ordered Mg0.125Zn0.875O (P3m1) by r2SCAN → total magnetic moment per atom 0.0 Bohr magnetons per atom
ilmenite MgSnO3 by Meep, on r²SCAN with the gap of HSE06 → wire-grid extinction ratio (ER) at λ = 248 nm 2.3 dB, WGP transmission T (λ = 248 nm) 90 %